Simulation summary

formula, symmetry, system, method, energy in PBEsol above the mixture of its competing phases [meV per atom]
Al17Mo4S32, R3m, compare: mixture, PBEsol against the same mixture, -26
CsInTe3, P2_1/c, compare: mixture, PBEsol against the same mixture, 31
MoB3P5, P3m1, compare: mixture, PBEsol against the same mixture, 51
MnHf3N3, P4/mmm, compare: mixture, PBEsol against the same mixture, 15
K2TiSiO5, C2/m, compare: mixture, PBEsol against the same mixture, 31
ZrTi2Si6, Cmcm, compare: mixture, PBEsol against the same mixture, 14
NaCu3O4, Pm-3n, compare: mixture, PBEsol against the same mixture, 3
SmGaSb2, C222_1, compare: mixture, PBEsol against the same mixture, -12
ScRh3B, Pm-3m, compare: mixture, PBEsol against the same mixture, -22